Calculated properties

At the LAK with a full core hole on r²SCAN geometries level, an O atom (neighbours Ga at 1.91 Å (which has 5 O), Ga at 1.97 Å (6 O), Ga at 2.02 Å (5 O), Zn at 2.17 Å (5 O)) in amorphous In-Ga-Zn oxide (In:Ga:Zn = 1:4:1) (defect-free, quenched sample 7, 1 eV broadening, energy scale calibrated to ZnO's measured peak) (remark: not checked against measurements; a learned potential made the glass) shows a peak cross-section of the O K-edge absorption (1st of 2 peaks) of 0.85 Mb and a peak cross-section of the O K-edge absorption (2nd of 2 peaks) of 1.23 Mb.